First-principles data

crystal & space group & case & theory & result \\
\hline
double perovskite CoCa$_2$TeO$_6$ & - & at 300 K & r²SCAN+U & phonon frequency at 50% of cumulative κ$_{lat}$ (grain size 100 nm) 90 cm⁻¹; phonon frequency at 90% of cumulative κ$_{lat}$ (grain size 100 nm) 217 cm⁻¹ \\
Ti$_6$Si$_2$B & P-62m, No. 189 & - & r2SCAN & a-axis resistivity at 300 K 65 uOhm cm; electrical resistivity along the c axis at 300 K 13 uOhm cm \\